Calculations on monoclinic La₄Bi₃Te (P2/c, #13) (biaxially strained by -1% in the (100) plane) with HISS yield a D(E) averaged from about 0.4 eV below to about 0.4 eV above EF of 0.262 states/eV per atom, a strain-induced change in total energy of 1.933 meV atom⁻¹ and an average in-plane stress (tensile positive) of -0.869 GPa. Calculations on rhombohedral Fe₂Cr₃Se₈ (R3m, #160) with LAK yield a D(E) averaged from about 0.4 eV below to about 0.4 eV above EF of 0.368 states/eV per atom, an electron spin polarization in an energy window around EF of 10.28 % and a largest local spin magnetic moment μ_spin of 3.454 μ_B. With TM, we obtain for trigonal Li₂MgNi₃H₉ (P3̄m1, #164) a D(E) averaged from about 0.4 eV below to about 0.4 eV above EF of 0.141 states/eV per atom. With TASK, we obtain for cubic RhCoAl₂ (Fm3̄m, #225) a D(E) averaged from about 0.4 eV below to about 0.4 eV above EF of 0.346 states/eV per atom. Calculations on Zr2TiV6Mn3 (Immm) (+1% uniaxial strain along [001], other dimensions held) with DFT-PBEsol yield a D(E) averaged from about 0.4 eV below to about 0.4 eV above EF of 1.077 states/eV per atom, a strain-induced change in total energy of 1.394 meV atom⁻¹ and a σ (uniaxial, tension positive) of 3.000 GPa. Calculations on orthorhombic Pd₂Bi (Cmc2₁, #36) with r²SCAN+SOC yield a D(E) averaged from about 0.4 eV below to about 0.4 eV above EF of 0.354 states/eV per atom. With DFT (LDA), we obtain for tetragonal Hf₄FeZn₃ (P4/mmm, #123) (without spin polarization) a D(E) averaged from about 0.4 eV below to about 0.4 eV above EF of 0.619 states/eV per atom. Calculations on Fe6Cu3PdNi2 (P4/mmm) with HSE12s yield a D(E) averaged from about 0.4 eV below to about 0.4 eV above EF of 0.379 states/eV per atom, an electron spin polarization in an energy window around EF of -45.24 % and a largest local spin magnetic moment μ_spin of 3.412 μ_B. Calculations on rhombohedral Ca₂LaAg₂Ga₇ (R3̄m, #166) with DFT-PBEsol yield a D(E) averaged from about 0.4 eV below to about 0.4 eV above EF of 0.377 states/eV per atom. Calculations on orthorhombic UOsB₄ (Cmmm, #65) with DFT-HSE06 yield a D(E) averaged from about 0.4 eV below to about 0.4 eV above EF of 0.338 states/eV per atom. Calculations on tetragonal Cr₁₃CoIr₂ (P4/mmm, #123) with vdW-DF2 (remark: doubtful) yield a D(E) averaged from about 0.4 eV below to about 0.4 eV above EF of 1.077 states/eV per atom, an electron spin polarization in an energy window around EF of 13.11 % and a largest local spin magnetic moment μ_spin of 1.291 μ_B. With DFT-HSE06, we obtain for trigonal TaNb₂SiC₄ (P3m1, #156) (P3m1 atomic arrangement with 40% mixed pairs) a D(E) averaged from about 0.4 eV below to about 0.4 eV above EF of 0.338 states/eV per atom.